First-principles data

ZnCdS2 (space group P-4m2), -4.5% biaxial strain in the (001) plane / GGA-PBE / ΔE vs. the undeformed cell 21.11 meV per atom / mean in-plane stress (negative in compression) -3.287 GPa
Na2ZnSiO4 (space group Pc), -2.4% biaxial strain in the (001) plane / GGA-PBE / ΔE vs. the undeformed cell 3.842 meV per atom / mean in-plane stress (negative in compression) -1.797 GPa
β-PbF2, +3% biaxial strain in the (111) plane, other dimensions held / LAK / ΔE vs. the undeformed cell 13.69 meV per atom / mean in-plane stress (negative in compression) 4.379 GPa
Mo3TaS8 (space group P-6m2), +3% biaxial strain in the (0001) plane, other dimensions held / PBE+D3(BJ) (remark: doubtful) / ΔE vs. the undeformed cell 24.24 meV per atom
Ge3Si5 (space group Cm), +3% biaxial strain in the (100) plane / GFN1-xTB (tight binding) / ΔE vs. the undeformed cell 18.43 meV per atom / mean in-plane stress (negative in compression) 3.935 GPa
CSi2N4 (space group P21/m), +2% uniaxial strain along [010], other dimensions held / GFN1-xTB (tight binding) / ΔE vs. the undeformed cell 4.855 meV per atom / uniaxial tensile stress (negative in compression) 8.128 GPa
β-Si3N4 (space group P63/m), +1.5% biaxial strain in the (0001) plane / PBE+D3 / ΔE vs. the undeformed cell 7.948 meV per atom / mean in-plane stress (negative in compression) 7.907 GPa
SiC (space group P-6m2), +2% uniaxial strain along [1-100] / GFN1-xTB (tight binding) / ΔE vs. the undeformed cell 6.763 meV per atom / uniaxial tensile stress (negative in compression) 6.864 GPa
GaInScN3 (space group P3m1), -0.8% biaxial strain in the (10-10) plane / GGA-PBEsol / ΔE vs. the undeformed cell 2.016 meV per atom / mean in-plane stress (negative in compression) -3.340 GPa
GaV6Si (space group Pm-3), -1.5% biaxial strain in the (001) plane / MACE-MPA-0 (machine-learned potential) / ΔE vs. the undeformed cell 4.832 meV per atom / mean in-plane stress (negative in compression) -4.168 GPa
CuSr2O2I2, 2D sheet, -1% biaxial strain in its plane / PET-OMAD-S (machine-learned potential) / ΔE vs. the undeformed cell 1.990 meV per atom / average in-plane stress (tensile positive) -1.448 N/m
Pb2SnGe (space group P-4m2), -3% uniaxial strain along [110] / PET-OMAD-S (machine-learned potential) / ΔE vs. the undeformed cell 2.381 meV per atom / uniaxial tensile stress (negative in compression) -0.726 GPa
In2GeSiO7 (space group Cm), +1% biaxial strain in the (001) plane / GGA-PBEsol / ΔE vs. the undeformed cell 0.981 meV per atom / mean in-plane stress (negative in compression) 1.561 GPa
NbW3S8 (space group P-6m2), +3% biaxial strain in the (0001) plane, other dimensions held / PBE+D3(BJ) / ΔE vs. the undeformed cell 26.30 meV per atom / mean in-plane stress (negative in compression) 7.719 GPa
Mg6S3Te2Se (space group P31m), +1% biaxial strain in the (0001) plane, other dimensions held / PET-OMAD-S (machine-learned potential) / ΔE vs. the undeformed cell 1.630 meV per atom / mean in-plane stress (negative in compression) 0.972 GPa
HgCd2S3 (space group I-4m2), +2% biaxial strain in the (001) plane, other dimensions held / r2SCAN meta-GGA / ΔE vs. the undeformed cell 7.046 meV per atom / mean in-plane stress (negative in compression) 2.318 GPa
CoFeF4 (space group Cmmm), -2.4% uniaxial strain along [010] / SevenNet-0 (machine-learned potential) / ΔE vs. the undeformed cell 2.202 meV per atom / uniaxial tensile stress (negative in compression) -2.394 GPa
MgZnO2 (space group Pm), -2.25% biaxial strain in the (001) plane, other dimensions held / MACE-MPA-0+D3(BJ) (machine-learned potential) / ΔE vs. the undeformed cell 11.58 meV per atom / mean in-plane stress (negative in compression) -7.189 GPa
SnTiS2Se2 (space group P3m1), -3% biaxial strain in the (0001) plane / PBE+D3(BJ) / ΔE vs. the undeformed cell 18.30 meV per atom / mean in-plane stress (negative in compression) -4.567 GPa
Cd5Se3Te2 (space group Imm2), +1.12% shear strain between [100] and [001] / GGA-PBE / ΔE vs. the undeformed cell 0.254 meV per atom / τ 0.227 GPa
SnSi4C5 (space group P3m1), +1.6% biaxial strain in the (0001) plane / GGA-PBEsol / ΔE vs. the undeformed cell 8.777 meV per atom / mean in-plane stress (negative in compression) 7.568 GPa
In8Te3Se3S2 (space group Pm), +1% biaxial strain in the (001) plane / r2SCAN+D3(BJ) / ΔE vs. the undeformed cell 1.444 meV per atom / mean in-plane stress (negative in compression) 0.754 GPa
Bi2TeSe (space group P3m1), -4.5% uniaxial strain along [1-100] / GFN1-xTB (tight binding) / ΔE vs. the undeformed cell 7.094 meV per atom / uniaxial tensile stress (negative in compression) -1.702 GPa
Mo2SSe3 (space group Imm2), +2% biaxial strain in the (010) plane / PET-OMAD-S+D3(BJ) (machine-learned potential) / ΔE vs. the undeformed cell 10.62 meV per atom / mean in-plane stress (negative in compression) 4.582 GPa